Computed values

SevenNet-l3i5 (machine-learned potential) gives BaMgAs (I4/mmm) a lowest ω_opt(Γ) (< 0 if imaginary) of -98.49 cm^-1.

DFT-PBEsol gives NbGa2 (P6/mmm) a lowest ω_opt(Γ) (< 0 if imaginary) of 82.54 cm^-1.

DFT-r2SCAN predicts that dipalladium silicide (Fm-3m) has a lowest ω_opt(Γ) (< 0 if imaginary) of 188.5 cm^-1.

MACE-MPA-0+D3(BJ) (machine-learned potential) predicts that In2GaAlO6 (R3) has a lowest ω_opt(Γ) (< 0 if imaginary) of 136.7 cm^-1.

DFT-PBE gives lanthanum orthotantalate (P-4m2) (in the unit cell of YTaO4) a lowest ω_opt(Γ) (< 0 if imaginary) of -183.2 cm^-1.

DFT (LDA) gives zirconium silicon sulfide (P4/nmm) a lowest ω_opt(Γ) (< 0 if imaginary) of 135.9 cm^-1.

PET-OMat-S (machine-learned potential) gives TiTaAl2 (Pmmm) a lowest ω_opt(Γ) (< 0 if imaginary) of 90.81 cm^-1.

PET-OMat-S (machine-learned potential) predicts that LiAuCuGa (F-43m) has a lowest ω_opt(Γ) (< 0 if imaginary) of 101.4 cm^-1.

PET-OMat-S (machine-learned potential) predicts that hexagonal tungsten monocarbide (biaxially strained by +1% in the (0001) plane, cell otherwise fixed) has a lowest ω_opt(Γ) (< 0 if imaginary) of 545.6 cm^-1.

vdW-DF predicts that an ultrathin sheet of iridium(IV) oxide has a lowest ω_opt(Γ) (< 0 if imaginary) of 401.3 cm^-1.

MACE-MPA-0 (machine-learned potential) gives grattarolaite (Fe3PO7) (remark: not the ground state) a lowest ω_opt(Γ) (< 0 if imaginary) of 20.07 cm^-1.

DFT-PBEsol gives CdZnAl4O8 (F-43m) a lowest ω_opt(Γ) (< 0 if imaginary) of 155.5 cm^-1, a mean high-frequency relative permittivity of 3.600, a n_avg (long-wavelength limit, mean over directions) of 1.897 and a linear birefringence (e-ray index minus o-ray index) of 0.000.

DFT-PBE predicts that B4 zinc monoxide (uniaxial strain ε = -1.2% along [0001]) has a lowest ω_opt(Γ) (< 0 if imaginary) of 91.44 cm^-1.

PET-MAD-S 1.6 (machine-learned potential) predicts that Al5PAs4 (R3m) has a lowest ω_opt(Γ) (< 0 if imaginary) of 53.63 cm^-1.

DFT-PBE predicts that Mg2HfTiO6 (Pmm2) has a lowest ω_opt(Γ) (< 0 if imaginary) of 25.65 cm^-1, a mean high-frequency relative permittivity of 3.811 and a n_avg (long-wavelength limit, mean over directions) of 1.952.

PET-OMAD-S (machine-learned potential) predicts that AgBGe (P63/mmc) has a lowest ω_opt(Γ) (< 0 if imaginary) of -67.53 cm^-1.